Y2Ir2Co (Immm), at 15 GPa by r²SCAN → calculated band gap 0.0 eV
Ag3Cd2AsO6 (C2/m), +1.2% shear strain between [010] and [100] by GGA-PBEsol → calculated band gap 0.0 eV